According to MACE-MPA-0 (machine-learned potential), Ni at the Fe position in CuPt2Fe [Pmmm, no. 47] (1 in every 8 substituted) has a substitution energy of 0.21 eV.
According to WC, vanadium at the Si position in 3C-SiC (1 in every 27 substituted) (remark: doubtful: it includes the strain energy of another functional's geometry) has a substitution energy of 2.39 eV.
At the DFT-r2SCAN level, As at the Ge position (9-fold site) in CoWGe [P31m, no. 157] (1 in every 9 substituted) shows a substitution energy of -0.15 eV.
At the r2SCAN+D3(BJ)-ATM level, Na substituting for Ga in chalcopyrite CuGaSe2 [I-42d] (1 in 10) (remark: doubtful: it includes the strain energy of another functional's geometry) shows a substitution energy of 0.63 eV.
At the DFT-PBEsol level, Sn at the Ga position in GaAg4Au [Amm2, no. 38] (1 in every 6 substituted) shows a substitution energy of 0.19 eV.
At the DFT-HSE06 level, Ru at the Rh position in RhV7 [Im-3m, no. 229] (1 in every 4 substituted) shows a substitution energy of 0.08 eV.
According to DFT-HSE06, vanadium at the Mo position in MoTiC [I4_1md, no. 109] (1 in every 10 substituted) (remark: doubtful: it includes the strain energy of another functional's geometry) has a substitution energy of -0.65 eV.
According to DFT-r2SCAN, C at the P position in Cd2RbCsP2 [P-3m1, no. 164] (1 in every 8 substituted) has a substitution energy of 4.73 eV.
According to DFT-PBEsol, Br substituting for Se in CdSe [Fm-3m] (1 in 16) has a substitution energy of -0.87 eV.
At the MS-B86bl level, Al at the Si position in Zr5Si3 [P-31m, no. 162] (1 in every 18 substituted) (remark: doubtful: it includes the strain energy of another functional's geometry) shows a substitution energy of 1.23 eV.
According to r2SCAN+D3(BJ), C substituting for O (site 3 of 3) in Ru2O5 [C2/c] (1 in 20) has a substitution energy of 4.49 eV.
According to SevenNet-0+D3(BJ) (machine-learned potential), N at the S position (site 3 of 5) in Sn3ZrS5Se3 [P3m1, no. 156] (1 in every 15 substituted) has a substitution energy of 1.52 eV.
According to DFT (LDA), Al at the Hg position (site 2 of 2) in Hg2SiS4 [I-4, no. 82] (1 in every 10 substituted) (remark: doubtful: it includes the strain energy of another functional's geometry) has a substitution energy of -0.89 eV.
According to DFT-PBEsol, Cd at the Cu position in HgCuF5 [C2/m, no. 12] (1 in every 4 substituted) has a substitution energy of -1.07 eV.
According to DFT-r2SCAN, Al at the Ge position (site 2 of 2) in Ge2Sb4S3Te5 [Cm, no. 8] (1 in every 6 substituted) (remark: doubtful: it includes the strain energy of another functional's geometry) has a substitution energy of -0.97 eV.
According to r2SCAN+D3(BJ), Hf substituting for Ti in TiS3 [P21/m] (1 in 8) has a substitution energy of -0.91 eV.
According to vdW-DF2, In at the Zn position (site 4 of 4) in Zn4Mg4S5Se3 [P3m1, no. 156] (1 in every 12 substituted) (remark: doubtful: it includes the strain energy of another functional's geometry) has a substitution energy of 1.47 eV.
According to PET-MAD-S 1.6 (machine-learned potential), Al at the Si position (5-fold site) in Mg5Si3 [Fmmm, no. 69] (1 in every 12 substituted) has a substitution energy of 0.84 eV.
According to DFT-PBEsol, Pb at the In position in HfCuInSe3 [Cmcm, no. 63] (1 in every 6 substituted) has a substitution energy of 0.44 eV.
At the DFT-PBEsol level, Ta at the Zr position in Cu5Zr [P6/mmm, no. 191] (1 in every 6 substituted) shows a substitution energy of 1.80 eV.
At the DFT-r2SCAN level, O at the N position (next to 3 Zr) in Zr3Si3N8 [R3, no. 146] (1 in every 16 substituted) shows a substitution energy of -1.54 eV.
According to rMS-RPBEl, Hg at the Ga position (4-fold site) in Al4Ga3AgCa2 [C222, no. 21] (1 in every 9 substituted) (remark: doubtful: it includes the strain energy of another functional's geometry) has a substitution energy of 0.11 eV.
At the DFT-HSE06 level, C at the P position (site 2 of 2) in Ga2InPAs2 [P3m1, no. 156] (1 in every 8 substituted) (remark: doubtful: it includes the strain energy of another functional's geometry) shows a substitution energy of 3.55 eV.
According to r2SCAN+SOC, Bi at the Sn position (site 1 of 3) in Sn7Ir5 [I4mm, no. 107] (1 in every 21 substituted) (remark: doubtful: it includes the strain energy of another functional's geometry) has a substitution energy of 0.81 eV.
At the PET-MAD-S 1.6 (machine-learned potential) level, Zn at the Si position in Al3SrSi [I4mm, no. 107] (1 in every 5 substituted) shows a substitution energy of -0.34 eV.
According to DFT-PBEsol, P at the S position in In5Te2Se2S [R3m, no. 160] (1 in every 4 substituted) has a substitution energy of 0.50 eV.
According to optB88-vdW, Al at the Ge position (site 3 of 3) in Pt3TaCa2Ge4 [C222, no. 21] (1 in every 12 substituted) (remark: doubtful: it includes the strain energy of another functional's geometry) has a substitution energy of 0.26 eV.
At the SCAN+rVV10 level, Bi substituting for W in Nb4WC2N3 [P-6m2] (1 in 4) (remark: doubtful: it includes the strain energy of another functional's geometry) shows a substitution energy of 6.61 eV.
At the DFT-HSE06 level, Nb substituting for Mo (site 1 of 3) in TaW3Mo3N7 [Cm] (1 in 9) shows a substitution energy of -2.21 eV.
According to DFT-r2SCAN, Sn at the Bi position (site 2 of 2) in ZrBi2CaO6 [R3, no. 146] (1 in every 8 substituted) has a substitution energy of 0.57 eV.
At the PET-OMat-S (machine-learned potential) level, Ga at the Sn position in Sn2La6NO [Fm-3m, no. 225] (1 in every 8 substituted) shows a substitution energy of 0.76 eV.
According to DFT-r2SCAN, Au at the Ag position (site 2 of 2) in CuAg2PTe4 [I-4, no. 82] (1 in every 8 substituted) has a substitution energy of 0.25 eV.